DFT results

## 3C-SiC (space group F-43m), +2% uniaxial strain along [001], other dimensions held
DFT-PBEsol results
average nearest-neighbor distance: 1.899 angstrom
smallest first-neighbour distance of silicon: 1.899 angstrom
longest Si bond length in the first coordination shell: 1.899 angstrom

## orthorhombic SrSi (space group Cmcm, no. 63), same cell size and shape as BaSi
DFT-PBEsol results
average nearest-neighbor distance: 2.921 angstrom
average nearest-neighbor distance at the 15-coordinate Sr site: 3.756 angstrom

## tetragonal IrCu (space group P4/mmm, no. 123), same cell size and shape as NiCu
DFT-PBEsol results
average nearest-neighbor distance: 2.466 angstrom
average nearest-neighbor distance at the 12-coordinate Ir site: 2.481 angstrom

## Cu3Au-type PdCu₃, same cell size and shape as AuCu₃
DFT-PBEsol results
average nearest-neighbor distance: 2.627 angstrom
average nearest-neighbor distance at the 12-coordinate Pd site: 2.627 angstrom

## hcp Ag, uniaxial strain ∥ [11̄00]: +3%, transverse dimensions constant
DFT-PBEsol results
average nearest-neighbor distance: 2.872 angstrom
smallest first-neighbour distance of silver: 2.872 angstrom
longest Ag bond length in the first coordination shell: 2.936 angstrom

## Cu3Au-type AuAg₃
DFT-PBEsol results
average nearest-neighbor distance: 2.868 angstrom
unit cell dimension a: 4.056 angstrom
average nearest-neighbor distance at the 12-coordinate Ag site: 2.868 angstrom

## tetragonal Li₂CaPbO₄ (space group I4̄2m, no. 121), same cell size and shape as Li₂CaGeO₄
DFT-PBEsol results
average nearest-neighbor distance: 1.946 angstrom
average nearest-neighbor distance at the 4-coordinate Pb site: 2.047 angstrom

## tetragonal TiAg₂Al (space group P4mm, no. 99), same cell size and shape as TiCu₂Al
DFT-PBEsol results
average nearest-neighbor distance: 2.563 angstrom
average distance from the Ag site to its first coordination shell: 2.700 angstrom

## cubic RbBr (space group Fm3̄m, no. 225), same cell size and shape as RbI
DFT-PBEsol results
average nearest-neighbor distance: 3.647 angstrom
average nearest-neighbor distance at the 6-coordinate Br site: 3.647 angstrom

## trigonal Al₂PSb (space group P3m1, no. 156), (0001) plane strained biaxially by -4.5%, remaining dimensions unchanged
DFT-PBEsol results
average nearest-neighbor distance: 2.390 angstrom
smallest first-neighbour distance of aluminum: 2.333 angstrom
longest Al bond length in the first coordination shell: 2.602 angstrom

## tetragonal VTaNbC₃ (space group I4mm, no. 107), same cell size and shape as TiTaNbC₃
DFT-PBEsol results
average nearest-neighbor distance: 2.137 angstrom
average nearest-neighbor distance at the 6-coordinate V site: 2.188 angstrom

## LuCu2Si2 (space group I4/mmm), on the lattice of CaCu2Si2
DFT-PBEsol results
average nearest-neighbor distance: 2.500 angstrom
average nearest-neighbor distance at the 16-coordinate Lu site: 3.118 angstrom

## orthorhombic BaSi (space group Cmcm, no. 63), same cell size and shape as SrSi
DFT-PBEsol results
average nearest-neighbor distance: 2.831 angstrom
average nearest-neighbor distance at the 15-coordinate Ba site: 3.615 angstrom

## tetragonal GaAl₂PN₄ (space group I4̄2m, no. 121), same cell size and shape as GaAl₂BN₄
DFT-PBEsol results
average nearest-neighbor distance: 1.741 angstrom
average nearest-neighbor distance at the 4-coordinate P site: 1.649 angstrom

## tetragonal TiCoAg₂ (space group P4mm, no. 99), same cell size and shape as TiCoCu₂
DFT-PBEsol results
average nearest-neighbor distance: 2.428 angstrom
average distance from the Ag site to its first coordination shell: 2.649 angstrom

## zincblende GaAs (space group F4̄3m, no. 216), +0.75% [110]/[001] shear strain
DFT-PBEsol results
average nearest-neighbor distance: 2.460 angstrom
smallest first-neighbour distance of arsenic: 2.460 angstrom
longest As bond length in the first coordination shell: 2.468 angstrom

## rocksalt MgO, +2.25% [001]/[110] shear strain
DFT-PBEsol results
average nearest-neighbor distance: 2.108 angstrom
smallest first-neighbour distance of magnesium: 2.108 angstrom
longest Mg bond length in the first coordination shell: 2.108 angstrom

## tetragonal Al₃NAs₂ (space group I4̄m2, no. 119), same cell size and shape as Ga₃NAs₂
DFT-PBEsol results
average nearest-neighbor distance: 2.238 angstrom
average distance from the Al site to its first coordination shell: 2.238 angstrom

## tetragonal Ti₂Pt₂GeSi (space group P4̄m2, no. 115), +4.5% [001]/[110] shear strain
DFT-PBEsol results
average nearest-neighbor distance: 2.518 angstrom
smallest first-neighbour distance of titanium: 2.507 angstrom
longest Ti bond length in the first coordination shell: 2.594 angstrom

## tetragonal Mg₂HgSSe₂ (space group I4̄m2, no. 119), same cell size and shape as Cd₂HgSSe₂
DFT-PBEsol results
average nearest-neighbor distance: 2.582 angstrom
average nearest-neighbor distance at the 4-coordinate Mg site: 2.569 angstrom

## δ-AuSn (space group P6₃/mmc, no. 194), (112̄0) plane strained biaxially by +3%, remaining dimensions unchanged
DFT-PBEsol results
average nearest-neighbor distance: 2.883 angstrom
smallest first-neighbour distance of gold: 2.853 angstrom
longest Au bond length in the first coordination shell: 2.919 angstrom

## rock-salt ZrN (space group Fm-3m), +2.25% shear strain between [110] and [001]
DFT-PBEsol results
average nearest-neighbor distance: 2.276 angstrom
smallest first-neighbour distance of nitrogen: 2.276 angstrom
longest N bond length in the first coordination shell: 2.276 angstrom

## rocksalt CaS, (111) plane strained biaxially by +1.6%, remaining dimensions unchanged
DFT-PBEsol results
average nearest-neighbor distance: 2.846 angstrom
smallest first-neighbour distance of sulfur: 2.846 angstrom
longest S bond length in the first coordination shell: 2.846 angstrom

## cubic Mo₃TiN₄ (space group Pm3̄m, no. 221), same cell size and shape as Hf₃TiN₄
DFT-PBEsol results
average nearest-neighbor distance: 2.222 angstrom
average nearest-neighbor distance at the 6-coordinate Mo site: 2.222 angstrom

## antifluorite Li₂Se (space group Fm3̄m, no. 225), (001) plane strained biaxially by +1.5%, remaining dimensions unchanged
DFT-PBEsol results
average nearest-neighbor distance: 2.601 angstrom
smallest first-neighbour distance of selenium: 2.601 angstrom
longest Se bond length in the first coordination shell: 2.601 angstrom

## ScAuO2 (space group P63/mmc), on the lattice of ScAgO2
DFT-PBEsol results
average nearest-neighbor distance: 2.062 angstrom

## rocksalt ScN (space group Fm3̄m, no. 225), uniaxial strain ∥ [110]: +2.4%, transverse dimensions constant
DFT-PBEsol results
average nearest-neighbor distance: 2.233 angstrom
smallest first-neighbour distance of nitrogen: 2.233 angstrom
longest N bond length in the first coordination shell: 2.260 angstrom

## tetragonal In₂AlN₃ (space group I4̄m2, no. 119), uniaxial strain ∥ [001]: +3.6%, transverse dimensions constant
DFT-PBEsol results
average nearest-neighbor distance: 2.060 angstrom
smallest first-neighbour distance of nitrogen: 1.958 angstrom
longest N bond length in the first coordination shell: 2.176 angstrom

## ZrNbN (space group P3m1), on the lattice of ZrWN
DFT-PBEsol results
average nearest-neighbor distance: 2.167 angstrom
average nearest-neighbor distance at the 3-coordinate Nb site: 2.150 angstrom

## rhombohedral InGaN₂ (space group R3̄m, no. 166), same cell size and shape as ScGaN₂
DFT-PBEsol results
average nearest-neighbor distance: 2.142 angstrom
average nearest-neighbor distance at the 6-coordinate In site: 2.244 angstrom

## tetragonal ScAlN₂ (space group P4/mmm, no. 123), uniaxial strain ∥ [110]: +3.6%, transverse dimensions constant
DFT-PBEsol results
average nearest-neighbor distance: 2.145 angstrom
smallest first-neighbour distance of aluminum: 2.145 angstrom
longest Al bond length in the first coordination shell: 2.223 angstrom

## B2 YAg, same cell size and shape as YIn
DFT-PBEsol results
average nearest-neighbor distance: 3.209 angstrom
average nearest-neighbor distance at the 8-coordinate Ag site: 3.209 angstrom